Calculated properties

Within r²SCAN shifted to the HSE06 gap, NiCsH$_{3}$ [P6$_{3}$/mmc] is found to have a calculated onset above band gap of 0.05 eV, an onset of direct absorption at 10 per μm of 3.09 eV, a direct absorption at 589 nm of 0.00 per μm and an efficiency of an ideal solar cell 0.5 μm thick by direct absorption of 4.1 %.

Within r²SCAN+rVV10 shifted to the HSE06 gap, C18H20N2O14S2 [P-1] is found to have a calculated onset above band gap of 1.39 eV, an onset of direct absorption at 10 per μm of 4.26 eV, a direct absorption at 589 nm of 0.00 per μm and an efficiency of an ideal solar cell 0.5 μm thick by direct absorption of 1.2 %.

Within r²SCAN+rVV10 shifted to the HSE06 gap, MgRuCl6 [P-31m] is found to have a calculated onset above band gap of 0.03 eV, an onset of direct absorption at 10 per μm of 2.91 eV, a direct absorption at 589 nm of 3.4 per μm and an efficiency of an ideal solar cell 0.5 μm thick by direct absorption of 16.6 %.

Ba$_{5}$Bi$_{2}$O$_{11}$ [C2] was studied in r²SCAN shifted to the HSE06 gap, where its calculated onset above band gap equals 0.47 eV, its onset of direct absorption at 10 per μm equals 4.40 eV, its direct absorption at 589 nm equals 0.00 per μm and its efficiency of an ideal solar cell 0.5 μm thick by direct absorption equals 3.3 %.

ReAg$_{3}$Cl$_{2}$F$_{6}$ [C2/m] was studied in r²SCAN shifted to the HSE06 gap, where its calculated onset above band gap equals 0.08 eV, its onset of direct absorption at 10 per μm equals 1.64 eV, its direct absorption at 589 nm equals 21 per μm and its efficiency of an ideal solar cell 0.5 μm thick by direct absorption equals 25.6 %.

Within r²SCAN+rVV10 shifted to the HSE06 gap, Ba8As5Cl [I-4] is found to have a calculated onset above band gap of 0.03 eV, an onset of direct absorption at 10 per μm of 2.21 eV, a direct absorption at 589 nm of 6.4 per μm and an efficiency of an ideal solar cell 0.5 μm thick by direct absorption of 28.2 %.

Rb$_{8}$CmO$_{6}$ [P$\bar{1}$] was studied in r²SCAN+rVV10 shifted to the HSE06 gap, where its calculated onset above band gap equals 0.07 eV, its onset of direct absorption at 10 per μm equals 3.48 eV, its direct absorption at 589 nm equals 0.012 per μm and its efficiency of an ideal solar cell 0.5 μm thick by direct absorption equals 19.5 %.

MnIn2GeO6 [R3] was studied in r²SCAN+U shifted to the HSE06 gap, where its calculated onset above band gap equals 1.20 eV, its onset of direct absorption at 10 per μm equals 4.50 eV, its direct absorption at 589 nm equals 0.076 per μm and its efficiency of an ideal solar cell 0.5 μm thick by direct absorption equals 7.0 %.

PdRbPS$_{4}$ [I4/mcm] was studied in r²SCAN+rVV10 shifted to the HSE06 gap, where its calculated onset above band gap equals 0.62 eV, its onset of direct absorption at 10 per μm equals 3.36 eV, its direct absorption at 589 nm equals 0.00 per μm and its efficiency of an ideal solar cell 0.5 μm thick by direct absorption equals 2.7 %.

Within r²SCAN shifted to the HSE06 gap, SnPbSr$_{2}$O$_{6}$ [P2$_{1}$/c] is found to have a calculated onset above band gap of 0.34 eV, an onset of direct absorption at 10 per μm of 2.96 eV, a direct absorption at 589 nm of 0.00 per μm and an efficiency of an ideal solar cell 0.5 μm thick by direct absorption of 8.6 %.

Cd$_{2}$PbK$_{2}$Te$_{4}$ [C2/m] was studied in r²SCAN shifted to the HSE06 gap+SOC, where its calculated onset above band gap equals 0.26 eV, its onset of direct absorption at 10 per μm equals 2.33 eV, its direct absorption at 589 nm equals 3.4 per μm and its efficiency of an ideal solar cell 0.5 μm thick by direct absorption equals 21.6 %.

TiCdAg$_{2}$S$_{4}$ [I$\bar{4}$2m] was studied in r²SCAN shifted to the HSE06 gap, where its calculated onset above band gap equals 0.68 eV, its onset of direct absorption at 10 per μm equals 2.79 eV, its direct absorption at 589 nm equals 0.00 per μm and its efficiency of an ideal solar cell 0.5 μm thick by direct absorption equals 10.0 %.

LiThAsO [P4/nmm] was studied in r²SCAN shifted to the HSE06 gap, where its calculated onset above band gap equals 0.19 eV, its onset of direct absorption at 10 per μm equals 2.54 eV, its direct absorption at 589 nm equals 6.7 per μm and its efficiency of an ideal solar cell 0.5 μm thick by direct absorption equals 27.0 %.

Within r²SCAN+U shifted to the HSE06 gap, Sn$_{3}$MnK$_{2}$O$_{8}$ [R3m] is found to have a calculated onset above band gap of 2.02 eV, an onset of direct absorption at 10 per μm of 5.08 eV, a direct absorption at 589 nm of 0.00 per μm and an efficiency of an ideal solar cell 0.5 μm thick by direct absorption of 3.1 %.

Within r²SCAN+rVV10 shifted to the HSE06 gap, NaSbI4 [C2/m] is found to have a calculated onset above band gap of 0.19 eV, an onset of direct absorption at 10 per μm of 2.56 eV, a direct absorption at 589 nm of 0.00 per μm and an efficiency of an ideal solar cell 0.5 μm thick by direct absorption of 16.3 %.

rhombohedral LiLaSe₂ [R-3m, rhombohedral] was studied in r²SCAN+rVV10 shifted to the HSE06 gap, where its calculated onset above band gap equals 0.82 eV, its onset of direct absorption at 10 per μm equals 3.23 eV, its direct absorption at 589 nm equals 0.00 per μm and its efficiency of an ideal solar cell 0.5 μm thick by direct absorption equals 2.0 %.

Ca3AsP2 [P-62m] was studied in r²SCAN+rVV10 shifted to the HSE06 gap, where its calculated onset above band gap equals 1.01 eV, its onset of direct absorption at 10 per μm equals 2.50 eV, its direct absorption at 589 nm equals 1.1 per μm and its efficiency of an ideal solar cell 0.5 μm thick by direct absorption equals 8.2 %.

Within r²SCAN shifted to the HSE06 gap, KBaPdH3 [P63/mmc] is found to have a calculated onset above band gap of 0.59 eV, an onset of direct absorption at 10 per μm of 3.07 eV, a direct absorption at 589 nm of 0.00 per μm and an efficiency of an ideal solar cell 0.5 μm thick by direct absorption of 5.0 %.

Within r²SCAN shifted to the HSE06 gap, La2NHTe [I-4m2] is found to have a calculated onset above band gap of 0.09 eV, an onset of direct absorption at 10 per μm of 3.06 eV, a direct absorption at 589 nm of 1.6 per μm and an efficiency of an ideal solar cell 0.5 μm thick by direct absorption of 25.4 %.

Within r²SCAN+rVV10 shifted to the HSE06 gap, In$_{2}$AgLiSe$_{4}$ [I$\bar{4}$] is found to have a calculated onset above band gap of 0.04 eV, an onset of direct absorption at 10 per μm of 2.85 eV, a direct absorption at 589 nm of 4.2 per μm and an efficiency of an ideal solar cell 0.5 μm thick by direct absorption of 25.3 %.

GaBa$_{2}$SbS$_{5}$ [Cmc2$_{1}$] was studied in r²SCAN+rVV10 shifted to the HSE06 gap, where its calculated onset above band gap equals 0.47 eV, its onset of direct absorption at 10 per μm equals 3.37 eV, its direct absorption at 589 nm equals 0.00 per μm and its efficiency of an ideal solar cell 0.5 μm thick by direct absorption equals 10.2 %.

Fe$_{2}$Tl$_{3}$Br$_{8}$ [P1] was studied in r²SCAN+U+rVV10 shifted to the HSE06 gap, where its calculated onset above band gap equals 0.06 eV, its onset of direct absorption at 10 per μm equals 3.34 eV, its direct absorption at 589 nm equals 0.00 per μm and its efficiency of an ideal solar cell 0.5 μm thick by direct absorption equals 17.3 %.

Within r²SCAN+U shifted to the HSE06 gap, Ba2InMoO6 [R-3m] is found to have a calculated onset above band gap of 0.10 eV, an onset of direct absorption at 10 per μm of 3.85 eV, a direct absorption at 589 nm of 5.3 per μm and an efficiency of an ideal solar cell 0.5 μm thick by direct absorption of 17.4 %.

IrPtSr$_{2}$O$_{6}$ [C2/m] was studied in r²SCAN shifted to the HSE06 gap, where its calculated onset above band gap equals 0.07 eV, its onset of direct absorption at 10 per μm equals 1.33 eV, its direct absorption at 589 nm equals 38 per μm and its efficiency of an ideal solar cell 0.5 μm thick by direct absorption equals 30.9 %.

Within r²SCAN shifted to the HSE06 gap, PdRbF$_{4}$ [C2/c] is found to have a calculated onset above band gap of 0.25 eV, an onset of direct absorption at 10 per μm of 2.77 eV, a direct absorption at 589 nm of 0.00 per μm and an efficiency of an ideal solar cell 0.5 μm thick by direct absorption of 7.8 %.

C$_{2}$H$_{6}$NI$_{2}$ [P$\bar{1}$] was studied in r²SCAN+rVV10 shifted to the HSE06 gap, where its calculated onset above band gap equals 0.10 eV, its onset of direct absorption at 10 per μm equals 2.91 eV, its direct absorption at 589 nm equals 0.00 per μm and its efficiency of an ideal solar cell 0.5 μm thick by direct absorption equals 9.5 %.

Within r²SCAN shifted to the HSE06 gap, PtK$_{2}$F$_{8}$ [C2/m] is found to have a calculated onset above band gap of 0.01 eV, an onset of direct absorption at 10 per μm of 2.43 eV, a direct absorption at 589 nm of 0.26 per μm and an efficiency of an ideal solar cell 0.5 μm thick by direct absorption of 14.4 %.

CoNiCa$_{2}$N$_{2}$ [Pmmm] was studied in r²SCAN shifted to the HSE06 gap, where its calculated onset above band gap equals 0.04 eV, its onset of direct absorption at 10 per μm equals 1.05 eV, its direct absorption at 589 nm equals 36 per μm and its efficiency of an ideal solar cell 0.5 μm thick by direct absorption equals 24.3 %.

Within r²SCAN shifted to the HSE06 gap, BaAgPb2F8 [P-1] is found to have a calculated onset above band gap of 0.03 eV, an onset of direct absorption at 10 per μm of 4.59 eV, a direct absorption at 589 nm of 0.00 per μm and an efficiency of an ideal solar cell 0.5 μm thick by direct absorption of 10.6 %.

Within r²SCAN+rVV10 shifted to the HSE06 gap, AuCeRbSe$_{3}$ [Cmcm] is found to have a calculated onset above band gap of 0.41 eV, an onset of direct absorption at 10 per μm of 1.96 eV, a direct absorption at 589 nm of 14 per μm and an efficiency of an ideal solar cell 0.5 μm thick by direct absorption of 20.9 %.

Pu$_{2}$LaCs$_{3}$S$_{6}$ [C2/m] was studied in r²SCAN+rVV10 shifted to the HSE06 gap, where its calculated onset above band gap equals 0.60 eV, its onset of direct absorption at 10 per μm equals 3.76 eV, its direct absorption at 589 nm equals 0.00 per μm and its efficiency of an ideal solar cell 0.5 μm thick by direct absorption equals 8.1 %.

MgAg$_{2}$SiS$_{4}$ [I$\bar{4}$2m] was studied in r²SCAN shifted to the HSE06 gap, where its calculated onset above band gap equals 0.15 eV, its onset of direct absorption at 10 per μm equals 4.17 eV, its direct absorption at 589 nm equals 0.00 per μm and its efficiency of an ideal solar cell 0.5 μm thick by direct absorption equals 6.5 %.